{"compound": "formation of Ti(CH3)Cl2* and C2H6* from Ti(C2H5)(CH3)Cl2* and H* on Al-terminated γ-TiAl(110)", "method": "harmonic transition-state theory on r²SCAN+rVV10//rev-vdW-DF2", "remark": "the same calculation in rev-vdW-DF2 missed its lab check on barriers; a much lower path may exist; the slab's lower magnetic state isn't used", "log10 of the forward rate coefficient in s⁻¹ per surface site at 200 °C, for unit coverages of the reactants": -2.0, "log10 of the forward rate coefficient in s⁻¹ per surface site at 300 °C, for unit coverages of the reactants": 0.7, "log10 of the forward rate coefficient in s⁻¹ per surface site at 400 °C, for unit coverages of the reactants": 2.7}
{"compound": "the reaction SiFI2* → SiI2* + F* on Si-terminated MnP-type RhSi(011) (axes b < a < c)", "method": "harmonic transition-state theory on optB88-vdW//rev-vdW-DF2", "remark": "the same calculation in rev-vdW-DF2 missed its lab check on barriers; a lower path, on which other bonds change too, may exist", "log10 k_f(200 °C) in s⁻¹": 6.7, "log10 k_f(300 °C) in s⁻¹": 7.7, "log10 k_f(400 °C) in s⁻¹": 8.4, "log10 of the backward rate constant in site⁻¹ s⁻¹ at 300 °C and unit coverages": 3.6}
{"compound": "reaction MoCp(CO)2(NO)* → MoCp(CO)2* + NO* on Mo(110) precovered with 4.6 H per nm²", "system": "1.75 nm² cell", "method": "harmonic transition-state theory on optB88-vdW//rev-vdW-DF2", "remark": "the same calculation in rev-vdW-DF2 missed its lab check on clean surfaces' barriers; only an estimate, as no saddle converged; may be too fast, as any rise to the separated fragments isn't counted", "log10 k_f(200 °C) in s⁻¹": 6.2, "log10 k_f(300 °C) in s⁻¹": 7.4, "log10 k_f(400 °C) in s⁻¹": 8.3, "log10 of the reactive sticking coefficient at 300 °C, neglecting site blocking by the layer": 0.0}
{"compound": "loss of one O atom from adsorbed HCO to the surface, forming CH* and O*, on Si-terminated CoSi2(111)", "method": "harmonic transition-state theory on r²SCAN+rVV10//rev-vdW-DF2", "remark": "the same calculation in rev-vdW-DF2 missed its lab check on barriers", "log10 k_f(200 °C) in s⁻¹": 1.6, "log10 k_f(300 °C) in s⁻¹": 3.6, "log10 k_f(400 °C) in s⁻¹": 5.0, "log10 of the backward rate constant in site⁻¹ s⁻¹ at 300 °C and unit coverages": 6.0}
{"compound": "Rh(CH2CHCH2)(a) → Rh(a) + CH2CHCH2(a) step on the Rh(111) slab with a pre-existing O adlayer of 11.9 atoms per nm²", "system": "1.01 nm² cell", "method": "harmonic transition-state theory on RPBE//rev-vdW-DF2", "remark": "the layer rearranges into a higher form than its reference, and a lower one may exist; the barrier may be too high, as the path starts above the reactants' lowest state", "log10 k_f(200 °C) in s⁻¹": -11.7, "log10 k_f(300 °C) in s⁻¹": -7.5, "log10 k_f(400 °C) in s⁻¹": -4.5, "log10 of the backward rate constant in site⁻¹ s⁻¹ at 300 °C and unit coverages": 4.6}
{"compound": "elementary step Si3H8(ads) + F(ads) → SiH3SiH2SiH2(ads) + HF(ads) on tetragonal MoSi2(112) with Si termination", "method": "harmonic transition-state theory on rev-vdW-DF2", "remark": "this method missed its lab check on barriers", "log10 of the forward rate coefficient in s⁻¹ per surface site at 200 °C, for unit coverages of the reactants": -7.9, "log10 of the forward rate coefficient in s⁻¹ per surface site at 300 °C, for unit coverages of the reactants": -4.5, "log10 of the forward rate coefficient in s⁻¹ per surface site at 400 °C, for unit coverages of the reactants": -2.0, "log10 of the backward rate constant in site⁻¹ s⁻¹ at 300 °C and unit coverages": 2.4}
{"compound": "CCCC(ads) → 2 C2(ads) on RuAl(100) with Al termination", "method": "harmonic transition-state theory on r²SCAN+rVV10//rev-vdW-DF2", "remark": "the same calculation in rev-vdW-DF2 missed its lab check on barriers", "log10 k_f(200 °C) in s⁻¹": 9.4, "log10 k_f(300 °C) in s⁻¹": 10.1, "log10 k_f(400 °C) in s⁻¹": 10.5, "log10 of the backward rate constant in site⁻¹ s⁻¹ at 300 °C and unit coverages": 6.7}
{"compound": "forward step Ni(CH3CH(CH3)NC(CH2)NCH(CH3)CH3)* → Ni* + CH3CH(CH3)NC(CH2)NCH(CH3)CH3* on the mixed Ni/Si-terminated NiSi(111) surface", "method": "harmonic transition-state theory on r²SCAN+rVV10//rev-vdW-DF2", "remark": "the same calculation in rev-vdW-DF2 missed its lab check on barriers", "log10 k_f(200 °C) in s⁻¹": 4.9, "log10 k_f(300 °C) in s⁻¹": 6.3, "log10 k_f(400 °C) in s⁻¹": 7.3, "log10 of the backward rate constant in site⁻¹ s⁻¹ at 300 °C and unit coverages": 5.9}
{"compound": "loss of one N atom from adsorbed CH2N to the surface, forming CH2* and N*, on Al-terminated Al3Ti(110)", "method": "harmonic transition-state theory on RPBE//rev-vdW-DF2", "log10 k_f(200 °C) in s⁻¹": 1.3, "log10 k_f(300 °C) in s⁻¹": 3.4, "log10 k_f(400 °C) in s⁻¹": 4.9, "log10 of the backward rate constant in site⁻¹ s⁻¹ at 300 °C and unit coverages": 1.1}
{"compound": "reaction NH* → H* + N* on Si-terminated TiSi(210) (axes b < c < a)", "method": "harmonic transition-state theory on rev-vdW-DF2", "remark": "this method missed its lab check on barriers", "log10 k_f(200 °C) in s⁻¹": -1.2, "log10 k_f(300 °C) in s⁻¹": 1.4, "log10 k_f(400 °C) in s⁻¹": 3.2, "log10 of the backward rate constant in site⁻¹ s⁻¹ at 300 °C and unit coverages": 3.4}
{"compound": "reaction Ru(CH3C(O)CHC(CH2)O)(acac)(CO)2* → Ru(acac)(CO)2* + CH3C(O)CHC(CH2)O* on Ru(0001)", "system": "acac: acetylacetonate", "method": "harmonic transition-state theory on rev-vdW-DF2", "remark": "this method missed its lab check on barriers; no saddle, as the path falls straight to the products", "log10 k_f(200 °C) in s⁻¹": 7.9, "log10 k_f(300 °C) in s⁻¹": 8.6, "log10 k_f(400 °C) in s⁻¹": 9.1, "log10 of the backward rate constant in site⁻¹ s⁻¹ at 300 °C and unit coverages": 4.0}
{"compound": "elementary step CH2CO* + * → CH2* + CO* on W(110)", "method": "harmonic transition-state theory on RPBE//rev-vdW-DF2", "log10 k_f(200 °C) in s⁻¹": 6.6, "log10 k_f(300 °C) in s⁻¹": 7.8, "log10 k_f(400 °C) in s⁻¹": 8.6, "log10 of the backward rate constant in site⁻¹ s⁻¹ at 300 °C and unit coverages": 4.0, "base-10 logarithm of the reactive sticking coefficient at 300 °C": 0.0}